Simulation summary

compound & space group & functional & result \\
\hline
Rb2Cu2NpTe4 & C2/m & r²SCAN+rVV10 & shortest Cu–Te distance 2.62 angstrom; shortest Np–Te distance 3.04 angstrom; shortest Rb–Te distance 3.59 angstrom \\
monoclinic Cu₅Au₆Zn intermetallic & P2/m & r2SCAN & wavelength of the dip in reflectivity 400 nm; reflectivity at the dip wavelength 44 % \\
CaCo(SeO4)2 & R-3 & r²SCAN+U & Curie transition temperature 1.0 K; MFA critical temperature Tc 1.6 K; Curie–Weiss temperature 1.6 K; magnon bandwidth 0.40 meV; Dsw 0.89 meV Å²; micromagnetic exchange constant 0.01 pJ/m \\
monoclinic C₂H₉N₂O₅PTi & P2₁/c & r²SCAN+U+rVV10 & mdh* 4.7 m_0; valence-band effective DOS at 300 K 2.5e+20 per cm³; splitting of the top two valence bands 0.00 eV \\
monoclinic CoNi intermetallic & C2/m & r2SCAN & DOS(EF) 0.80 per eV per atom \\
orthorhombic cesium cadmium gallium fluoride CsCdGaF₆ & Imma & r2SCAN & shortest Ga–F distance 1.88 angstrom; shortest Cd–F distance 2.18 angstrom; shortest Cs–F distance 3.07 angstrom \\
orthorhombic Mg₅Pd₆Pt intermetallic & Immm & r2SCAN & ε2 at 0.5 eV excluding the intraband (Drude) term 61; ε2 at 0.75 eV excluding the intraband (Drude) term 40; ε2 at 1 eV excluding the intraband (Drude) term 36; ε2 at 1.25 eV excluding the intraband (Drude) term 30; ε2 at 1.5 eV excluding the intraband (Drude) term 21; ε2 at 2 eV excluding the intraband (Drude) term 16 \\
monoclinic AgC₂N₅ & P2₁/c & r2SCAN & average electron effective mass 9.70 m_0 \\
orthorhombic Y₂Ag₃ intermetallic & Fdd2 & r2SCAN & 450 nm reflectance 57 %; 550 nm reflectance 67 %; 633 nm reflectance 71 %; 650 nm reflectance 71 % \\
hexagonal BaRhAl₉ intermetallic & P6₃/mmc & r2SCAN & Ba-site Vzz -2.06 ×10²¹ V/m²; EFG asymmetry parameter η at the Ba site 0.00; absolute value of the nuclear quadrupole coupling constant of barium 11.7 MHz; highest Ba NQR frequency 5.87 MHz; Rh-site Vzz -0.95 ×10²¹ V/m²; EFG asymmetry parameter η at the Rh site 0.00 \\
tetragonal nickel aluminum silicide Ni₉AlSi₂ & P4/mmm & r2SCAN & DOS(EF) 0.62 per eV per atom \\
RbCaZnI5 & C2/c & r²SCAN+rVV10 & shortest Zn–I distance 2.61 angstrom; shortest Ca–I distance 2.98 angstrom; shortest Rb–I distance 3.55 angstrom \\
monoclinic manganese chromium oxide Mn₂CrO₅ & P2/c & HSE06 & max. abs. magnetic moment per Mn atom (within atomic spheres) 3.29 μB; max. abs. magnetic moment per Cr atom (within atomic spheres) 2.43 μB \\
tetragonal Cs₂SeBr₄ & I4/mmm & r²SCAN+rVV10 shifted to the HSE06 gap & direct-transition absorption onset at α = 1 × 10⁴ cm⁻¹ 3.96 eV; calculated offset of the absorption onset above the band gap 1.07 eV; direct-transition absorption onset at α = 10 × 10⁴ cm⁻¹ 4.01 eV; direct absorption coefficient at 589 nm 0.00 per μm; ideal solar cell efficiency η (thickness L = 0.5 μm, direct absorption) 1.2 % \\
orthorhombic Pd₂Cu₃Au₃ intermetallic & Immm & r2SCAN & real part of the dielectric function at 633 nm -11; imaginary permittivity ε″ at 633 nm 14 \\
orthorhombic barium silver plutonium sulfide Ba₂AgPuS₅ & Cmc2₁ & r²SCAN+rVV10 & calculated band gap 0.00 eV \\
monoclinic sodium nickel technetium oxide NaNiTc₂O₈ & C2/m & HSE06 & calculated band gap 0.00 eV \\
tetragonal nickel copper phosphide NiCuP & P4/nmm & r2SCAN & compression modulus 157 GPa \\
orthorhombic Ca₄AgZn₃ intermetallic & Pmm2 & r2SCAN & L* 87; colour parameter a* -1; b* (CIELAB color) 5; CIE 1976 a,b chroma 5 \\
cubic rubidium sodium europium bromide Rb₂NaEuBr₆ & Fm3̄m & r²SCAN+rVV10 shifted to the HSE06 gap & direct absorption coefficient at 589 nm 7.4 per μm; ideal solar cell efficiency η (thickness L = 0.5 μm, direct absorption) 27.5 % \\
tetragonal potassium zinc germanide KZn₂Ge₂ & I4/mmm & r2SCAN & formation energy -0.13 eV/atom \\
monoclinic Cd₂NiTeO₆ & P2₁/c & r²SCAN+U & E_above_hull 9 meV per atom; ρ 7.37 g cm⁻³; SOC-corrected formation energy -1.339 eV/atom \\
orthorhombic barium lanthanum manganese nitride BaLa₂MnN₄ & Cmcm & r2SCAN & Ba 5p orbital occupancy per atom 5.9; DOS-weighted average of E − EF over occupied Ba 5p states -13.59 eV; La 5d orbital occupancy per atom 1.5; DOS-weighted average of E − EF over occupied La 5d states -2.82 eV; La 4f orbital occupancy per atom 0.2; DOS-weighted average of E − EF over occupied La 4f states -2.13 eV \\
trigonal Cs₂Gd₂Se₃S & P3m1 & r²SCAN+rVV10 & E_above_hull 3 meV per atom; cohesive energy 4.71 eV/atom; ρ 5.57 g cm⁻³ \\